* Ga2Ca2GeO7 (space group P2_1): r2SCAN+rVV10 density 4.21 g cm⁻³, decomposition energy ΔE_d (compound minus competing phases) 39 meV/atom, E_coh 5.41 eV/atom
* Bi4GeTe7 (space group P-3m1): r2SCAN+rVV10 density 7.44 g cm⁻³, decomposition energy ΔE_d (compound minus competing phases) 11 meV/atom, E_coh 2.87 eV/atom [lab value: density = 7.61 g/cm³ (hexagonal)]